Within ωB97M-V/SMD//B3LYP-D4, the cleavage of the Y–O bond by HF in water for the YCl2(H2O)-OY(OH)2(H2O) cluster model of Y2O3 (3 added explicit waters, c(etchant) = 1 mol/L, via initial addition of the new group to the metal) (remark: this method missed its lab check; includes the metal's uptake of water; the metal may hold too few waters; forms with a further bridge, which can be much lower, were left out) is found to have a relative electronic energy of the intermediate with the bond uncleaved and a new ligand other than water at the metal center (separated reactants = 0) of -215.3 kJ mol⁻¹ and a ΔE_elec of the Y–O bond-breaking transition state TS2 vs. separated reactants of -160.2 kJ mol⁻¹.